DFT results

| formula | space group | system | functional | remark | result |
|---|---|---|---|---|---|
| LaMn<sub>2</sub>Sn<sub>2</sub> | I4/mmm | - | MACE-MPA-0 (machine-learned potential) | not the ground state | lowest Γ-point phonon frequency excluding acoustic modes (imaginary reported as negative) 76.13 cm-1 |
| Co2Ag2CuNi | C2/m | - | PET-OMat-S (machine-learned potential) | - | lowest Γ-point phonon frequency excluding acoustic modes (imaginary reported as negative) 37.58 cm-1 |
| C6H14N4O4Te2 | P-1 | at 1 GPa | r2SCAN+D3(BJ) | - | lowest Γ-point phonon frequency excluding acoustic modes (imaginary reported as negative) 45.62 cm-1 |
| BaMg<sub>2</sub>La | Fm-3m | - | LDA | - | lowest Γ-point phonon frequency excluding acoustic modes (imaginary reported as negative) 93.31 cm-1 |
| Fe<sub>7</sub>Pt | Pmmm | - | PBEsol | - | lowest Γ-point phonon frequency excluding acoustic modes (imaginary reported as negative) 79.28 cm-1 |
| Fe<sub>12</sub>NiPd<sub>3</sub> | Pm-3m | - | PBEsol | - | lowest Γ-point phonon frequency excluding acoustic modes (imaginary reported as negative) 59.41 cm-1 |
| Na<sub>3</sub>BrI<sub>2</sub> | Imm2 | - | PBEsol | - | lowest Γ-point phonon frequency excluding acoustic modes (imaginary reported as negative) 26.35 cm-1; average high-frequency dielectric constant 2.579; n<sub>avg</sub> (long-wavelength limit, mean over directions) 1.606 |
| Ga<sub>5</sub>AlP<sub>2</sub>Sb<sub>4</sub> | C2 | - | PET-MAD-S 1.6 (machine-learned potential) | - | lowest Γ-point phonon frequency excluding acoustic modes (imaginary reported as negative) 64.86 cm-1 |
| ZnPdAg<sub>3</sub> | Cm | - | PET-MAD-S 1.6 (machine-learned potential) | - | lowest Γ-point phonon frequency excluding acoustic modes (imaginary reported as negative) 75.95 cm-1 |
| Na<sub>2</sub>LaInSe<sub>4</sub> | P2/m | - | PBEsol | - | lowest Γ-point phonon frequency excluding acoustic modes (imaginary reported as negative) 46.73 cm-1 |
| Zr<sub>2</sub>Sn<sub>2</sub>S<sub>7</sub>Se | P3m1 | - | PET-OMAD-S+D3(BJ) (machine-learned potential) | - | lowest Γ-point phonon frequency excluding acoustic modes (imaginary reported as negative) 25.39 cm-1 |
| CO<sub>2</sub> | P4<sub>2</sub>/mnm | pressurized to 4 GPa | rVV10 | - | lowest Γ-point phonon frequency excluding acoustic modes (imaginary reported as negative) 144.2 cm-1 |